Calculated properties

compound	symmetry	case	functional	remark	result
Co1 Ir2 Sc1	P4/mmm, tetragonal	-	DFT-LDA	-	net magnetic moment μ 0.1 Bohr magnetons per atom
Fe2Pd8Pt	C2/m	-	MACE-MPA-0 (machine-learned potential)	-	minimum optical phonon frequency ω_min at the Γ point (imaginary modes negative) 91.23 1/cm
Cd4MgSTe4	Cm	-	r²SCANh	-	calculated lowest direct bandgap 1.797 eV
As4 Ni3 Pd1 Zr3	Pm, monoclinic	-	SCAN	-	DOS near E_F (about ±0.4 eV) 0.335 states/eV per atom
Nb4Fe4Ru4Al3Ga	P-43m	-	PET-OMat-S (machine-learned potential)	-	longitudinal wave velocity of the polycrystalline aggregate 6.521 km s⁻¹; aggregate shear-wave velocity V_S 3.566 km s⁻¹; Debye temperature (elastic) 491.0 K
ordered TaSnS3.5Se0.5	P3m1, trigonal	+3% shear strain between [11-20] and [1-100]	HSE	-	calculated band gap 0.0 eV
La2 Os1 Rh1 Si4	Amm2, orthorhombic	+1% uniaxial strain along [100]	GGA-PBEsol	-	DOS near E_F (about ±0.2 eV) 0.460 states/eV per atom; strain energy E_s 1.042 meV per atom; uniaxial stress σ (positive in tension) 1.744 GPa
Ba4 O3	R-3m, rhombohedral	-	MACE-MPA-0 (machine-learned potential)	without LO-TO splitting	highest optical phonon frequency at Γ 276 1/cm